compound; symmetry; case; theory; remark; result
Fe₃MnNi₃Pt; Cm, monoclinic; +1.2% [010]/[001] shear strain; DFT (PBEsol); not the ground state; net moment 1.47 μB per atom
BeCd₃S₂Te₂; Pmm2, orthorhombic; -; LMBJ; -; mean electron mass 0.22 electron masses
kesterite-type Cu₂S₄SiZn; -; -; WC; -; "elastic constant C33 125.8 GPa; elastic constant C44 46.88 GPa; Poisson's ratio (Hill average) 0.336; longitudinal speed of sound in a polycrystal 5.921 km/s; transverse speed of sound in a polycrystal 2.945 km/s; elastic Debye temperature 377.6 K"
RuPdSb; F-43m; -; PET-OMat-S (machine-learned potential); -; lowest optical phonon at the zone centre (negative if imaginary) 173.7 cm⁻¹
Co3CuInSn; P3m1; -; r²SCAN-L; -; energy of formation 0.19 eV per atom
MoSe₃Te₃Zr₂; P3m1, trigonal; -; rev-vdW-DF2; -; volume 25.6 Å³ per atom
Ta2Nb7; C2/m; at 2 GPa; DFT (PBEsol); -; volume 17.4 Å³ per atom
Mn2B3; Cmcm; spins alternating (001) planes; DFT (PBEsol); -; "density of states within about 0.2 eV of the Fermi level 0.589 states/eV per atom; largest spin moment on one atom 1.408 μB; energy relative to the ferromagnetic start 50.96 meV per Mn atom"